DFT results

Li2CO3 (P63/mcm) | MACE-MPA-0 (machine-learned potential) | formation enthalpy -1.99 eV per atom; vs lab value: Li2CO3 (C2/c): formation enthalpy = -1215.9 kJ/mol (298 K)
MoSi8Ta2W (C222, orthorhombic) | GGA-PBE | formation enthalpy -0.35 eV per atom
Na3S3Sb (R3c, rhombohedral) | LDA (remark: doubtful: it includes the strain energy of another functional's geometry) | formation enthalpy -0.94 eV per atom
Ge3Hf3N8 (Imm2, orthorhombic) | GGA-PBE (remark: doubtful) | formation enthalpy -0.66 eV per atom